Simulation summary

SiH3Cl adsorbed on Si-terminated NiSi2(111) precovered with 3.3 (EtCp) per nm², 1.54 nm² cell
functional: r2SCAN+rVV10//rev-vdW-DF2
remark: the same calculation in rev-vdW-DF2 missed its lab check on clean surfaces; the layer has a lower arrangement that the search missed; the search may have missed a lower arrangement of the layer; the clean surface's cell may differ in width
shift in adsorption energy vs. the clean surface (positive if weaker): -0.04 eV